How well do first-principles methods describe Dy8CoGa3 (P63mc)?

Lattice constant c
- calculated, DFT-PBE: 6.931 Å
- experiment: 6.871 Å (Pr8CoGa3 type)

Lattice constant a
- calculated, DFT-PBE: 10.02 Å
- experiment: 10.014 Å (Pr8CoGa3 type)